First-principles data

DD-PBE0 on HSE06 geometries gives the complex formed by substitutional Sn on the Hf site and substitutional La on the Hf site in monoclinic HfO₂ in No. 14 (charge 0, spin 1/2, about C1 symmetry, nucleus: Hf with 7 O at 2.02 to 2.30 Å, 2.16 Å from the atom with the most spin) (remark: the isotropic part lacks core polarization) a ¹⁷⁷Hf isotropic hyperfine parameter a_iso of -8.79 MHz and a ¹⁷⁷Hf dipolar HFC A_dip (A∥ = A_iso + 2A_dip) of 1.13 MHz.

G0W0@ωB97X-D3(BJ)//ωB97X-D3(BJ) gives gaseous La(OMe) (name: methoxolanthanum) (remark: not checked against measurements) a binding energy of occupied level 7 counted down from the HOMO, degenerate levels counted once of 26.4 eV and a binding energy of occupied level 8 counted down from the HOMO, degenerate levels counted once of 30.6 eV.

r2SCAN+rVV10 with HSE06 band edges gives substitutional Y on the Zn site in ordered Mg₀.₅Zn₀.₅Se in No. 115 (chemically ordered alloy, growth conditions giving the lowest formation energy, Δμ(Y) = -3 eV, Δμ(Zn) = 0 eV with respect to elemental Y and Zn) (remark: not checked against measurements) a formation energy in the +1 charge state with the Fermi level at the valence band maximum of -0.69 eV, a formation energy in the -1 charge state with the Fermi level at the valence band maximum of 5.21 eV and a ΔH_f (E_F = E_VBM + E_g/2) of 0.78 eV.

r2SCAN with half a core hole gives an O atom (neighbours Ga at 1.87 Å (which has 4 O), Ga at 1.88 Å (5 O), In at 2.22 Å (6 O), Zn at 2.37 Å (4 O)) in low-density amorphous InGaZnO₄ (5.24 g/cm³) (quenched structure 6, no defects, broadening of 1 eV, energy axis shifted so the ZnO peak matches experiment) (remark: not checked against measurements; a learned potential made the glass) an O K-edge XANES peak height (absolute cross section, peak 1 of 2) of 1.03 Mb and an O K-edge absorption cross section at the 2nd of 2 peaks of 1.35 Mb.